First-principles data

r2SCAN run on Fe1 V1 Zr1 [Amm2] finished: average QTAIM atomic volume of Zr = 15.3 Å^3, average QTAIM atomic volume of V = 14.9 Å^3, average QTAIM atomic volume of Fe = 17.0 Å^3
r2SCAN run on Ca2Rh3ZnGe4 [P-4m2] finished: occupation n_4d per Rh atom = 8.5, normalized first moment of the occupied Rh 4d projected density of states about E_F = -2.73 eV, occupation n_3d per Zn atom = 9.9, normalized first moment of the occupied Zn 3d projected density of states about E_F = -7.65 eV, occupation n_4s per Ge atom = 1.5, normalized first moment of the occupied Ge 4s projected density of states about E_F = -9.10 eV
HSE06 run on Be1 Cs1 F4 Rb1 [P2_1/m] finished: theoretical direct gap E_g^dir = 8.74 eV, theoretical band gap with SOC = 8.71 eV
r2SCAN run on MgRhPt3 [Cmcm] finished: density of states at the Fermi energy = 0.73 per eV per atom
r2SCAN run on I6 O18 Ti1 Tl2 [R-3] finished: electron density-of-states effective mass = 8.0 mₑ, conduction band effective density of states N_c at 300 K = 5.7e+20 cm⁻³, energy separation to the next conduction band = 0.00 eV, m_h* = 3.9 mₑ, hole DOS effective mass = 6.8 mₑ, effective density of states for holes at T = 300 K = 4.4e+20 cm⁻³
r2SCAN run on PtAg5Zn6 [Immm] finished: spectral width of the indefinite-permittivity range = 0.00 eV, average imaginary part of the interband relative permittivity (800–2500 nm) = 29
r2SCAN run on Ca3Mg2Al4 [C2/m] finished: EFG tensor eigenvalue V_zz for Mg = 2.32 ×10²¹ V/m², asymmetry parameter of the electric field gradient at Mg = 0.12, absolute value of eQV_zz/h at the magnesium nucleus = 11.2 MHz, max. NQR freq. (Mg) = 3.34 MHz
r2SCAN with spin–orbit coupling run on C16H24B2P2 [P-1] finished: r2SCAN band gap with spin-orbit coupling = 4.25 eV
r2SCAN run on Ga3 Mg13 [Amm2] finished: closest Ga–Ga contact distance = 2.70 angstrom, NN Mg–Ga separation = 2.86 angstrom, closest Mg–Mg contact distance = 2.97 angstrom
r2SCAN+U run on Li3 Np1 O4 [I4/mmm] finished: net spin moment = 0.00 μB per atom
r2SCAN+rVV10 run on Cl1 Fr2 H1 O1 [P2_1/m] finished: theoretical band-gap energy = 3.54 eV
r2SCAN run on Hf1 Rh2 Sn2 [Pmmn] finished: unscreened plasma energy of the conduction electrons = 3.76 eV, smallest eigenvalue of the unscreened plasma frequency tensor = 1.81 eV, lowest bulk plasmon energy = 14.58 eV, solar absorptance α_s (opaque) = 49 %, visible light transmittance of a 10 nm film = 31 %, spectral width of the indefinite-permittivity range = 0.10 eV
r2SCAN run on In3 Pd1 Sc8 [P6_3mc] finished: absolute value of eQV_zz/h at the indium nucleus = 84.3 MHz, max. NQR freq. (In) = 13.5 MHz
r2SCAN run on O6 Sb1 Sr2 Y1 [Fm-3m] finished: electron density-of-states effective mass = 0.38 mₑ, conduction band effective density of states N_c at 300 K = 5.9e+18 cm⁻³, energy separation to the next conduction band = 0.95 eV, m_h* = 2.1 mₑ, hole DOS effective mass = 6.2 mₑ, effective density of states for holes at T = 300 K = 3.8e+20 cm⁻³
r2SCAN run on Ba1 In4 Pd2 Y1 [Amm2] finished: interband imaginary permittivity ε″ at 0.5 eV = 68, interband imaginary permittivity ε″ at 0.75 eV = 45, interband imaginary permittivity ε″ at 1 eV = 27, interband imaginary permittivity ε″ at 1.25 eV = 26, interband imaginary permittivity ε″ at 1.5 eV = 23, interband imaginary permittivity ε″ at 2 eV = 23
r2SCAN run on SrAl2S4 [Cccm] finished: electron effective mass along b = 0.52 mₑ, electron mass parallel to the a-axis = 0.54 mₑ, m_e*[001] = 1.9 mₑ
r2SCAN+U+rVV10 run on Cl7 Tl3 V2 [Cmmm] finished: NN V–Cl separation = 2.44 angstrom, NN Tl–Cl separation = 3.32 angstrom
r2SCAN run on Ba1 Ga1 Zn1 [Cmce] finished: interband imaginary permittivity ε″ at 0.5 eV = 42, interband imaginary permittivity ε″ at 0.75 eV = 31, interband imaginary permittivity ε″ at 1 eV = 28, interband imaginary permittivity ε″ at 1.25 eV = 24, interband imaginary permittivity ε″ at 1.5 eV = 19, interband imaginary permittivity ε″ at 2 eV = 8.4
r2SCAN run on Fe5Ga2B2 [Cmce] finished: EFG tensor eigenvalue V_zz for Ga = 6.09 ×10²¹ V/m², asymmetry parameter of the electric field gradient at Ga = 0.49, absolute value of eQV_zz/h at the gallium nucleus = 25.2 MHz, max. NQR freq. (Ga) = 13.1 MHz, EFG tensor eigenvalue V_zz for B = -0.03 ×10²¹ V/m²
r2SCAN run on Mg1 Sr2 Y1 [P4mm] finished: net spin moment = 0.32 μB per atom
r2SCAN run on F7 Rb2 Te1 [C2/c] finished: NN Te–F separation = 1.99 angstrom, NN Rb–F separation = 2.78 angstrom
r2SCAN run on Sr2CaAl2Ge2 [Immm] finished: average Bader charge of Sr = 1.32 e, average Bader charge of Ca = 1.38 e, average Bader charge of Ge = -2.34 e
r2SCAN run on Au4 Cu2 Zn3 [C2/m] (remark: metallic, and in good metals electrons carry most of the heat) finished: bulk-to-shear modulus ratio = 5.10, P-wave velocity V_P = 3.57 km/s, transverse wave speed c_T = 1.41 km/s, average acoustic velocity = 1.60 km/s, Debye temperature (Θ_D) = 193 K, theoretical minimum κ_L = 0.58 W m⁻¹ K⁻¹
r2SCAN run on Ag3 Al4 Au1 Ca2 [P-4m2] finished: Ca 3d contribution to N(E_F) in states per eV per Ca atom = 0.45, Ag 4d contribution to N(E_F) in states per eV per Ag atom = 0.061, Au 5d contribution to N(E_F) in states per eV per Au atom = 0.097, Al 3p contribution to N(E_F) in states per eV per Al atom = 0.55
r2SCAN run on Ba1 Ca2 Zn1 [I4/mmm] finished: EFG tensor eigenvalue V_zz for Ba = 0.68 ×10²¹ V/m², asymmetry parameter of the electric field gradient at Ba = 0.00, absolute value of eQV_zz/h at the barium nucleus = 3.88 MHz, max. NQR freq. (Ba) = 1.94 MHz, EFG tensor eigenvalue V_zz for Zn = 0.53 ×10²¹ V/m², asymmetry parameter of the electric field gradient at Zn = 0.00
r2SCAN+rVV10 run on Mn1 Se2 [Cmce] finished: density of states at the Fermi energy = 0.26 per eV per atom
r2SCAN+U run on Br6 Cs1 Pu1 [R-3m] finished: volume per atom = 38.9 Å3/atom
r2SCAN+rVV10 run on Ba2 Br8 Cs1 La1 [Pmmm] finished: electron mass parallel to the a-axis = 20 mₑ
r2SCAN run on Ge2 Ni1 Rh4 [R-3m] finished: local magnetic moment on Ni = 0.98 Bohr magnetons
r2SCAN run on Nb2P [Pmma] finished: 44 component of the elastic stiffness tensor in Voigt notation = 125 GPa, 55 component of the elastic stiffness tensor in Voigt notation = 106 GPa, 66 component of the elastic stiffness tensor in Voigt notation = 131 GPa
r2SCAN run on ZnGeO3 ilmenite finished: electronic band gap at the r2SCAN level without SOC = 3.19 eV
r2SCAN+U run on Rb2AgPuCl6 [I4/m] finished: average Bader charge of Rb = 0.89 e, average Bader charge of Ag = 0.65 e, average Bader charge of Pu = 2.03 e, average Bader charge of Cl = -0.74 e